Computed values

According to r2SCAN with HSE06 band edges, S-site F (F(S)) in bismuth indium sulfide Bi3In5S12 (C2/m) (site 4i at 0.19 0 0.35, in the growth that favours it most) (remark: further charges may be stable) has a formation energy with the Fermi level at midgap of -0.15 eV.
At the r2SCAN with HSE06 band edges level, a Li interstitial defect (Li(i)) in Nb2O2(SO4)3 (Pna21) shows a donor level (1+/0) above E_v of 3.87 eV and a donor level (1+/0) below E_c of 0.88 eV.
At the r²SCAN level, the (10-10) surface of CaHgPb (P63/mmc) (ending in HgPb over 2 Ca) shows an outward displacement of the outermost Hg atoms relative to the slab centre of 0.43 Å and an outward displacement of the outermost Pb atoms relative to the slab centre of 0.18 Å.
At the HSE06 level, the (011) surface of InSbS4 (P2/m) (terminated by a half layer of Sb, with 2 S beneath, from the bulk band edges) shows an IP of 6.2 eV.